Computed values

HSE gives RbSrMnBr5 in C2/c a highest Mn on-site moment magnitude within atom-centered spheres of 4.44 μ_B.